[r2SCAN+rVV10//rev-vdW-DF2] Ru(CO)2 adsorbed on Ru(0001) already carrying 3.9 N adatoms per square nanometre, periodic surface cell of 1.02 square nanometres (remark: the same calculation in rev-vdW-DF2 missed its lab check on clean surfaces; a ligand is bound by another atom than usual; the search may have missed a lower arrangement of the layer): shift in adsorption energy vs. the clean surface (positive if weaker) = 0.68 eV
[rev-vdW-DF2] CH3OH adsorbed on Ir(111) precovered with 3.1 acac per nm², 1.61 nm² cell, acac: acetylacetonate (remark: this method missed its lab check on clean surfaces; the layer has a lower arrangement that the search missed; the search may have missed a lower arrangement of the layer; the clean surface's cell may differ in width; it binds differently on the clean surface): shift in adsorption energy vs. the clean surface (positive if weaker) = 0.27 eV
[rev-vdW-DF2] NH2 adsorbed on the Rh(211) surface with 1.7 preadsorbed Cp ligands per nm², periodic surface cell of 1.78 square nanometres (remark: this method missed its lab check on clean surfaces; the search may have missed a lower arrangement of the layer; the clean surface's cell may differ in width): shift in adsorption energy vs. the clean surface (positive if weaker) = 0.09 eV
[rev-vdW-DF2] atomic Cl adsorbed on Si-terminated CoSi2(111) precovered with 0.7 iPr-dad per nm², 1.49 nm² cell, iPr-dad: 1,4-diisopropyl-1,4-diazabutadiene (remark: this method missed its lab check on clean surfaces; the clean surface's cell may differ in width): shift in adsorption energy vs. the clean surface (positive if weaker) = -0.07 eV